Relaxed structures from a DFT study of Se on N's site at the threading screw (c-type) dislocation in GaN (P63mc)

They can include metastable forms and reference structures, such as a clean host or a free molecule. Learned potentials proposed many of the starting structures, and made any amorphous part.

The defect in the dipole's cell (Ga336N335Se, net moment 1 μB), relaxed in r2SCAN:
672
Lattice="17.5781 -19.2567 2.5678 20.6375 19.2567 -2.5087 0 0 10.3674" pbc="T T T"
N 15.407 13.275 -1.386
N 16.975 10.526 -1.336
N 23.315 10.567 -1.304
N 24.903 13.327 -1.289
N 20.143 10.552 -1.241
N 18.559 13.308 -1.181
N 21.731 13.323 -1.156
N 23.308 16.09 -0.985
Ga 13.749 8.695 -0.916
Ga 26.52 8.728 -0.888
N 20.139 16.078 -0.937
Ga 15.356 11.434 -0.794
Ga 15.339 5.949 -0.659
Ga 24.904 6.001 -0.684
Ga 16.942 8.697 -0.682
Ga 23.324 8.733 -0.669
Ga 24.929 11.475 -0.73
Ga 20.133 8.717 -0.598
Ga 18.541 11.455 -0.614
Ga 21.734 11.47 -0.594
Ga 16.95 14.199 -0.561
Ga 18.534 5.963 -0.512
Ga 21.722 5.98 -0.518
Ga 20.14 14.208 -0.452
Ga 23.331 14.219 -0.505
Ga 23.301 3.242 -0.359
Ga 16.941 3.214 -0.331
Ga 20.126 3.226 -0.286
N 4.258 3.243 -0.248
Ga 18.548 16.949 -0.225
Ga 21.725 16.962 -0.216
Ga 12.193 0.462 0.019
Ga 15.372 0.466 -0.012
Ga 18.544 0.469 -0.004
Ga 21.698 0.481 -0.002
N 32.795 3.187 0.042
N 7.5 3.233 0.059
N 9.266 0.389 0.233
Ga 2.644 2.289 0.237
Ga 23.363 -2.269 0.363
Ga 5.835 2.288 0.355
Ga 34.464 2.261 0.407
N 28.237 -3.219 0.486
Ga 13.82 -2.286 0.479
N 9.053 5.953 0.501
N 31.225 5.956 0.486
Ga 26.546 -2.247 0.591
Ga 31.222 2.198 0.714
N 29.552 3.193 0.684
N 10.619 8.707 0.695
N 29.659 8.729 0.739
Ga 24.967 -5.027 0.773
N 8.95 -3.149 0.777
N 10.739 3.217 0.806
N 7.434 -5.928 0.921
Ga 12.242 -5.027 0.908
Ga 10.634 -2.245 0.938
Ga 9.053 2.386 0.873
Ga 7.397 5.034 0.873
Ga 32.868 5.008 0.861
N 28.057 5.974 0.93
N 12.219 5.948 0.971
N 13.79 8.7 1.04
Ga 10.651 -7.774 1.143
Ga 26.561 -7.793 1.078
Ga 8.986 7.781 1.149
N 26.484 8.737 1.068
Ga 28.132 -5.041 1.186
N 31.447 -3.233 1.157
N 15.393 11.437 1.159
N 24.901 11.499 1.225
N 5.823 -3.167 1.318
N 26.389 3.283 1.32
Ga 29.7 5.019 1.321
N 15.364 5.923 1.297
N 24.865 5.998 1.269
N 16.96 8.688 1.272
N 23.3 8.738 1.285
N 18.553 11.464 1.339
Ga 29.739 -7.801 1.448
Ga 9.066 -4.988 1.364
N 13.792 3.139 1.436
Ga 10.582 5.026 1.39
N 18.54 5.937 1.442
N 21.71 5.96 1.436
N 20.131 8.712 1.355
N 21.723 11.486 1.359
N 16.982 14.221 1.393
Ga 7.481 -7.774 1.5
N 34.549 -3.179 1.539
Ga 29.767 -2.445 1.541
N 27.577 0.583 1.522
Ga 12.161 7.788 1.537
Ga 28.114 7.808 1.546
N 20.144 14.236 1.502
N 23.315 14.253 1.45
N 16.956 3.169 1.626
N 23.281 3.204 1.595
Ga 13.755 10.537 1.649
Ga 31.359 -5.088 1.693
N 7.17 -0.374 1.664
N 20.125 3.186 1.669
Ga 26.525 10.568 1.717
N 18.561 16.992 1.729
N 21.726 17.001 1.739
Ga 5.883 -5.034 1.787
N 4.183 -0.393 1.81
Se 29.716 -0.08 1.813
Ga 27.991 2.383 1.824
Ga 26.49 5.118 1.815
Ga 15.343 7.783 1.84
Ga 24.916 7.836 1.847
Ga 7.405 -2.255 1.89
N 1.061 -0.413 1.861
N 33.035 -0.374 1.892
N 36.149 -0.421 1.933
N 15.396 0.396 1.943
N 24.809 0.429 1.922
Ga 13.746 5.029 1.867
Ga 16.952 10.524 1.896
Ga 23.331 10.569 1.928
Ga 15.376 13.249 1.852
Ga 24.935 13.318 1.94
N 12.244 0.291 1.974
N 18.553 0.42 1.952
N 21.7 0.432 1.953
Ga 18.54 7.792 1.996
Ga 21.73 7.812 1.998
Ga 20.14 10.548 1.99
Ga 18.551 13.284 2.049
Ga 12.224 2.22 2.052
Ga 16.941 5.043 2.094
Ga 23.316 5.074 2.073
Ga 21.74 13.303 2.074
Ga 4.263 -2.281 2.192
Ga 32.947 -2.29 2.176
Ga 24.884 2.33 2.247
N 2.636 2.352 2.193
Ga 20.131 5.055 2.156
Ga 23.334 16.055 2.243
N 15.405 -16.031 2.322
N 18.622 -16.021 2.259
N 17.003 -2.34 2.272
N 20.187 -2.33 2.251
N 23.379 -2.329 2.323
Ga 8.81 0.345 2.308
Ga 15.369 2.288 2.314
N 5.815 2.381 2.304
Ga 20.143 16.038 2.292
N 13.83 -2.363 2.431
Ga 18.544 2.301 2.389
Ga 21.718 2.313 2.381
N 34.485 2.351 2.369
N 17.007 -13.29 2.511
N 20.218 -13.283 2.514
N 18.605 -5.076 2.479
N 21.802 -5.071 2.525
N 18.61 -10.551 2.608
N 17.008 -7.817 2.63
N 20.21 -7.811 2.614
N 15.413 -5.085 2.582
N 26.603 -2.32 2.565
Ga 2.629 0.463 2.596
Ga 5.731 0.475 2.587
N 13.792 -13.299 2.667
N 23.43 -13.287 2.692
N 15.404 -10.557 2.689
N 21.817 -10.546 2.683
N 25.001 -5.056 2.729
Ga 16.983 -0.456 2.694
Ga 20.137 -0.449 2.692
Ga 23.274 -0.437 2.71
Ga 26.398 -0.406 2.707
Ga 34.61 0.448 2.708
Ga 37.713 0.456 2.681
N 31.314 2.448 2.698
Ga 17.028 -16.973 2.813
N 13.811 -7.821 2.797
N 23.411 -7.803 2.751
Ga 13.835 -0.461 2.75
N 8.969 2.271 2.829
N 7.427 5.062 2.826
N 32.87 5.114 2.816
N 12.199 -10.545 2.916
N 25.018 -10.548 2.915
N 12.23 -5.094 2.86
N 10.678 -2.423 2.898
Ga 31.728 0.616 2.912
N 26.602 -7.794 3.034
Ga 18.601 -3.207 2.971
Ga 21.78 -3.198 3.002
Ga 4.215 3.216 2.979
Ga 15.423 -14.228 3.137
Ga 18.615 -14.22 3.066
Ga 21.799 -14.218 3.149
N 10.611 -7.775 3.1
N 28.196 -5.047 3.145
Ga 15.435 -3.214 3.063
Ga 10.716 -0.537 3.107
N 9.033 7.77 3.107
Ga 17.019 -11.472 3.242
Ga 20.205 -11.465 3.242
Ga 17.022 -5.965 3.201
Ga 20.2 -5.956 3.177
Ga 24.974 -3.169 3.162
Ga 15.429 -8.724 3.344
Ga 18.612 -8.715 3.256
Ga 21.795 -8.708 3.321
Ga 23.383 -5.945 3.303
N 9.012 -4.993 3.325
Ga 7.384 3.182 3.272
Ga 32.937 3.258 3.258
N 29.645 5.034 3.28
Ga 13.828 -11.475 3.395
Ga 23.387 -11.466 3.402
N 29.784 -7.794 3.405
Ga 13.85 -5.979 3.383
Ga 12.3 -3.244 3.363
N 10.627 4.973 3.352
Ga 24.974 -8.709 3.536
N 7.436 -7.755 3.457
N 29.924 -2.48 3.499
N 12.204 7.755 3.495
N 28.071 7.796 3.503
Ga 12.239 -8.711 3.573
Ga 26.551 -5.946 3.603
N 31.423 -5.095 3.643
N 13.79 10.531 3.605
Ga 10.65 -11.475 3.688
Ga 10.656 -5.938 3.728
N 5.85 -4.981 3.745
Ga 28.172 -3.21 3.711
Ga 8.981 5.928 3.726
Ga 31.296 5.95 3.712
N 26.49 10.565 3.673
N 7.434 -2.172 3.849
N 27.983 2.28 3.775
N 13.793 4.987 3.824
N 26.459 5.061 3.77
N 15.375 7.765 3.795
N 24.892 7.813 3.801
N 16.968 10.535 3.849
N 15.383 13.301 3.803
Ga 9.066 -8.697 3.904
Ga 28.148 -8.711 3.869
Ga 29.666 3.202 3.871
N 18.551 7.781 3.949
Ga 10.572 8.702 3.922
N 20.141 10.553 3.943
N 23.314 10.567 3.882
N 24.901 13.328 3.895
Ga 29.744 -5.964 4.036
Ga 9.083 -3.168 3.982
N 12.239 2.177 3.998
Ga 10.565 3.139 4
N 16.961 5.013 4.048
N 23.299 5.045 4.027
N 21.722 7.798 3.951
Ga 29.704 8.719 3.966
N 18.554 13.311 4.003
N 21.728 13.325 4.028
Ga 7.482 -5.932 4.149
N 32.994 -2.27 4.127
N 4.264 -2.233 4.148
N 20.133 5.029 4.109
N 24.868 2.29 4.202
Ga 12.152 5.934 4.199
Ga 28.113 5.969 4.16
N 20.129 16.082 4.247
N 23.303 16.091 4.199
Ga 29.866 -0.677 4.256
N 15.376 2.246 4.268
N 18.548 2.265 4.344
N 21.717 2.276 4.336
Ga 13.748 8.7 4.268
Ga 26.523 8.727 4.296
Ga 31.394 -3.316 4.413
Ga 15.347 11.45 4.388
Ga 5.904 -3.178 4.544
N 2.664 0.504 4.548
N 5.86 0.537 4.519
Ga 26.502 3.26 4.542
Ga 15.34 5.951 4.524
Ga 24.914 5.994 4.503
Ga 16.94 8.702 4.502
Ga 23.326 8.731 4.516
Ga 24.929 11.475 4.454
N 16.964 -0.493 4.648
N 20.14 -0.485 4.646
N 37.706 0.495 4.634
Ga 20.133 8.717 4.586
Ga 18.539 11.457 4.57
Ga 21.733 11.47 4.59
Ga 16.943 14.202 4.622
N 13.77 -0.511 4.706
N 23.294 -0.482 4.663
N 26.405 -0.461 4.668
N 34.551 0.487 4.664
Ga 13.738 3.201 4.659
Ga 18.535 5.964 4.672
Ga 21.726 5.98 4.666
Ga 20.135 14.21 4.732
Ga 23.329 14.22 4.68
N 17.032 -16.915 4.771
Ga 34.539 -3.239 4.759
N 31.421 0.443 4.789
Ga 23.316 3.245 4.823
N 18.59 -3.23 4.926
Ga 7.514 -0.405 4.903
Ga 28.022 0.516 4.854
N 4.26 3.244 4.936
Ga 16.945 3.214 4.853
Ga 20.133 3.226 4.898
N 18.616 -14.171 5.02
N 15.386 -3.236 5.019
N 21.793 -3.226 4.959
Ga 4.274 -0.45 5.045
Ga 18.532 16.951 4.961
Ga 21.718 16.962 4.969
N 15.42 -14.172 5.093
N 21.809 -14.164 5.103
N 20.207 -5.966 5.131
N 25.007 -3.218 5.125
Ga 1.084 -0.463 5.094
N 10.465 -0.407 5.087
Ga 24.863 0.52 5.139
N 17.012 -11.439 5.196
N 20.213 -11.436 5.195
N 18.61 -8.703 5.209
N 17.002 -5.969 5.155
Ga 32.994 -0.532 5.161
Ga 36.133 -0.479 5.171
Ga 12.195 0.462 5.203
Ga 15.375 0.467 5.173
Ga 18.553 0.471 5.182
Ga 21.719 0.484 5.185
N 7.501 3.233 5.243
N 32.853 3.235 5.216
N 13.813 -11.431 5.349
N 15.407 -8.703 5.297
N 21.815 -8.703 5.275
N 13.794 -5.966 5.339
N 23.416 -5.963 5.26
N 12.164 -3.209 5.326
N 23.414 -11.446 5.356
N 9.266 0.389 5.418
Ga 2.648 2.29 5.422
Ga 15.452 -16.048 5.549
Ga 18.623 -16.045 5.487
N 12.2 -8.703 5.53
N 25.017 -8.715 5.492
Ga 16.999 -2.286 5.501
Ga 20.184 -2.28 5.479
Ga 23.37 -2.264 5.549
Ga 5.837 2.287 5.539
N 10.61 -11.461 5.645
N 26.618 -5.954 5.561
Ga 34.489 2.268 5.596
Ga 17.026 -13.296 5.74
Ga 20.204 -13.292 5.743
N 10.591 -5.938 5.687
Ga 18.606 -5.036 5.71
N 28.252 -3.171 5.664
Ga 13.821 -2.285 5.663
N 9.054 5.953 5.685
N 31.239 5.96 5.673
Ga 18.613 -10.542 5.839
N 28.198 -8.725 5.826
Ga 20.204 -7.787 5.844
Ga 15.423 -5.04 5.812
Ga 21.792 -5.03 5.755
Ga 26.555 -2.251 5.768
N 29.598 3.203 5.827
Ga 13.853 -13.282 5.894
Ga 23.383 -13.298 5.918
Ga 15.431 -10.541 5.919
Ga 21.796 -10.54 5.913
N 9.022 -8.7 5.86
Ga 17.019 -7.79 5.86
Ga 31.291 2.285 5.873
N 10.62 8.706 5.879
N 29.659 8.727 5.923
Ga 13.833 -7.793 6.027
Ga 23.389 -7.784 5.98
N 29.791 -5.952 5.992
Ga 24.973 -5.016 5.959
N 8.95 -3.148 5.961
N 10.74 3.216 5.991
Ga 24.98 -10.551 6.143
Ga 12.241 -10.544 6.143
N 7.433 -5.927 6.105
Ga 12.242 -5.025 6.092
Ga 10.634 -2.245 6.122
Ga 9.054 2.385 6.056
Ga 7.397 5.034 6.057
Ga 32.889 5.029 6.059
N 28.07 5.96 6.116
N 12.22 5.947 6.155
N 13.792 8.698 6.223
Ga 10.651 -7.772 6.327
Ga 26.566 -7.781 6.261
Ga 8.986 7.78 6.332
N 26.487 8.729 6.252
N 15.392 11.44 6.341
Ga 28.147 -4.998 6.367
N 31.379 -3.165 6.352
N 24.903 11.495 6.408
Ga 9.066 -4.987 6.548
N 5.82 -3.166 6.503
N 26.485 3.177 6.498
Ga 29.715 5.011 6.505
N 15.367 5.922 6.481
N 24.895 5.96 6.455
N 16.962 8.687 6.455
N 20.136 8.707 6.539
N 23.31 8.724 6.469
N 18.556 11.463 6.523
N 21.727 11.481 6.543
Ga 29.738 -7.788 6.63
N 13.795 3.139 6.62
Ga 10.582 5.025 6.574
N 18.545 5.934 6.626
N 21.722 5.949 6.621
N 16.985 14.222 6.576
N 23.316 14.251 6.634
Ga 7.48 -7.773 6.684
N 34.533 -3.177 6.717
Ga 29.729 -2.2 6.734
Ga 12.162 7.787 6.72
Ga 28.116 7.798 6.73
N 20.145 14.235 6.685
N 7.168 -0.373 6.848
N 16.963 3.167 6.81
N 23.321 3.184 6.781
Ga 13.757 10.535 6.832
Ga 31.327 -5.04 6.874
N 28.239 0.361 6.865
N 20.141 3.18 6.853
Ga 26.526 10.563 6.9
N 18.562 16.99 6.913
N 21.726 17.001 6.922
Ga 5.882 -5.033 6.971
N 1.043 -0.412 7.048
N 4.176 -0.392 6.994
Ga 28.12 2.299 7.002
Ga 26.522 5.056 6.986
Ga 15.345 7.782 7.023
Ga 24.928 7.813 7.028
Ga 15.376 13.254 7.028
Ga 7.403 -2.254 7.075
N 32.936 -0.402 7.098
N 36.098 -0.417 7.125
N 15.404 0.395 7.127
N 18.573 0.419 7.136
N 21.752 0.425 7.139
N 24.945 0.411 7.094
Ga 13.748 5.028 7.051
Ga 16.953 10.524 7.078
Ga 23.336 10.56 7.111
Ga 24.935 13.316 7.123
N 29.527 -0.272 7.207
N 12.247 0.291 7.158
Ga 12.226 2.22 7.236
Ga 18.543 7.79 7.179
Ga 21.736 7.805 7.182
Ga 20.143 10.545 7.174
Ga 18.551 13.283 7.232
Ga 16.944 5.042 7.278
Ga 20.138 5.051 7.34
Ga 23.331 5.059 7.257
Ga 21.741 13.3 7.257
N 18.628 -16.019 7.442
Ga 4.259 -2.281 7.377
N 20.199 -2.329 7.434
Ga 32.92 -2.314 7.369
Ga 24.93 2.309 7.443
N 2.63 2.352 7.378
Ga 23.335 16.055 7.427
N 15.422 -16.024 7.506
N 17.009 -2.339 7.456
N 23.404 -2.33 7.507
Ga 8.809 0.344 7.493
Ga 15.373 2.288 7.498
N 5.812 2.38 7.488
Ga 20.143 16.038 7.475
N 13.832 -2.363 7.614
Ga 18.553 2.3 7.573
Ga 21.739 2.308 7.565
N 34.458 2.338 7.554
N 17.013 -13.286 7.695
N 20.22 -13.282 7.697
N 18.608 -5.074 7.663
N 21.806 -5.067 7.709
N 26.642 -2.382 7.738
N 18.612 -10.548 7.792
N 17.011 -7.814 7.813
N 20.212 -7.809 7.798
N 15.415 -5.083 7.765
Ga 2.618 0.463 7.78
Ga 5.727 0.475 7.771
N 31.244 2.418 7.841
N 13.805 -13.285 7.852
N 23.431 -13.287 7.875
N 15.409 -10.551 7.873
N 21.818 -10.546 7.867
N 23.412 -7.804 7.934
N 25.003 -5.058 7.914
Ga 13.839 -0.461 7.933
Ga 16.993 -0.455 7.877
Ga 26.529 -0.465 7.861
Ga 20.164 -0.448 7.874
Ga 23.346 -0.438 7.891
Ga 34.521 0.44 7.905
Ga 31.404 0.533 7.856
Ga 37.682 0.453 7.864
Ga 17.038 -16.971 8
N 13.812 -7.819 7.98
N 12.231 -5.094 8.044
N 8.968 2.271 8.012
N 7.425 5.061 8.01
N 32.854 5.07 8.014
N 12.203 -10.541 8.1
N 25.018 -10.55 8.098
N 10.679 -2.423 8.081
N 26.602 -7.8 8.216
Ga 15.438 -3.213 8.247
Ga 18.608 -3.204 8.154
Ga 21.793 -3.193 8.186
Ga 4.211 3.214 8.163
Ga 15.431 -14.223 8.323
Ga 18.618 -14.218 8.251
Ga 21.801 -14.218 8.333
N 10.611 -7.775 8.284
N 28.204 -5.069 8.327
Ga 10.718 -0.537 8.29
N 9.032 7.767 8.29
Ga 17.021 -11.469 8.427
Ga 20.206 -11.464 8.426
Ga 18.614 -8.713 8.44
Ga 17.024 -5.963 8.385
Ga 20.203 -5.953 8.36
Ga 24.992 -3.172 8.359
Ga 32.877 3.189 8.446
Ga 15.431 -8.72 8.528
Ga 21.796 -8.707 8.504
Ga 23.384 -5.945 8.487
N 9.012 -4.994 8.509
Ga 12.301 -3.244 8.547
Ga 7.382 3.181 8.455
N 10.626 4.972 8.535
N 29.63 5.021 8.471
Ga 13.834 -11.467 8.581
Ga 23.387 -11.466 8.586
N 7.436 -7.757 8.641
N 29.787 -7.799 8.588
Ga 13.851 -5.978 8.567
Ga 24.973 -8.711 8.718
N 29.92 -2.45 8.696
N 12.203 7.753 8.678
N 28.068 7.795 8.686
Ga 12.239 -8.709 8.758
Ga 26.553 -5.953 8.781
N 31.417 -5.085 8.823
N 13.794 10.524 8.789
Ga 10.652 -11.472 8.872
Ga 10.656 -5.938 8.911
N 5.85 -4.982 8.929
Ga 28.193 -3.241 8.883
N 26.445 5.063 8.94
Ga 8.98 5.927 8.91
Ga 31.286 5.936 8.895
N 26.491 10.564 8.856
N 7.434 -2.172 9.033
N 27.918 2.289 8.953
N 13.792 4.986 9.008
N 15.376 7.763 8.979
N 24.89 7.814 8.981
Ga 9.065 -8.699 9.088
Ga 28.149 -8.713 9.052
Ga 29.612 3.199 9.094
N 18.552 7.778 9.132
N 21.722 7.797 9.134
Ga 10.571 8.697 9.106
Ga 29.703 8.715 9.15
Ga 29.75 -5.972 9.221
Ga 9.083 -3.168 9.165
N 12.237 2.176 9.181
Ga 10.563 3.138 9.182
N 16.96 5.012 9.232
N 23.294 5.041 9.21
Ga 7.482 -5.934 9.332
N 33.003 -2.28 9.313
N 4.264 -2.233 9.332
Ga 29.677 -0.638 9.279
N 20.13 5.028 9.292
Ga 28.099 5.971 9.342
N 24.847 2.273 9.394
Ga 12.151 5.932 9.382
N 15.373 2.246 9.451
N 18.542 2.264 9.527
N 21.704 2.274 9.517
Ga 31.397 -3.3 9.581
Ga 5.904 -3.178 9.727
N 2.661 0.503 9.731
N 5.858 0.537 9.702
Ga 26.458 3.283 9.737
N 26.277 -0.561 9.78
N 16.958 -0.495 9.83
N 20.124 -0.489 9.825
N 23.255 -0.491 9.836
N 31.33 0.381 9.779
N 37.696 0.493 9.815
Ga 13.736 3.2 9.843
Ga 34.54 -3.237 9.949
N 13.767 -0.512 9.889
N 34.522 0.481 9.85
N 17.019 -16.917 9.955
Ga 27.844 0.527 9.992
N 18.586 -3.232 10.109
N 21.787 -3.231 10.142
Ga 7.513 -0.404 10.087
N 18.611 -14.174 10.204
N 15.384 -3.237 10.203
Ga 4.271 -0.45 10.228
N 15.412 -14.182 10.277
N 21.807 -14.166 10.286
N 17 -5.972 10.339
N 20.204 -5.969 10.314
N 25 -3.235 10.32
Ga 1.078 -0.462 10.274
Ga 32.911 -0.5 10.275
Ga 36.114 -0.478 10.345
N 10.464 -0.408 10.27
Ga 24.824 0.494 10.332
N 17.009 -11.444 10.38
N 20.211 -11.438 10.378
N 18.608 -8.706 10.393
N 23.41 -5.971 10.443
N 13.806 -11.447 10.535
N 23.412 -11.449 10.54
N 15.404 -8.709 10.482
N 21.812 -8.707 10.458
N 13.793 -5.969 10.523
N 12.164 -3.211 10.51
Ga 15.429 -16.06 10.733
Ga 18.614 -16.049 10.671
N 12.199 -8.708 10.714
N 25.012 -8.721 10.675
N 26.609 -5.973 10.741
Ga 16.997 -2.287 10.685
Ga 20.18 -2.282 10.662
N 10.608 -11.471 10.829
Ga 17.019 -13.302 10.924
Ga 20.2 -13.295 10.927
N 10.591 -5.94 10.87
Ga 18.604 -5.038 10.893
Ga 21.789 -5.033 10.938
Ga 18.609 -10.545 11.022
N 9.022 -8.703 11.044
N 28.197 -8.73 11.01
Ga 17.017 -7.794 11.044
Ga 20.201 -7.79 11.028
Ga 15.421 -5.042 10.996
Ga 13.838 -13.304 11.079
Ga 23.381 -13.301 11.102
Ga 15.426 -10.549 11.103
Ga 21.794 -10.543 11.097
Ga 13.831 -7.796 11.211
Ga 23.386 -7.789 11.164
N 29.796 -5.965 11.18
Ga 12.238 -10.551 11.327
Ga 24.978 -10.555 11.327
